Calculated properties

ZnO, Ag on the Zn site next to Na on the Zn site, defect charge -1, Cs point symmetry by r2SCAN => mean separation of the defect's sodium atom from 4 neighbouring oxygen atoms 2.190 angstrom, total spin moment m_spin 1 μB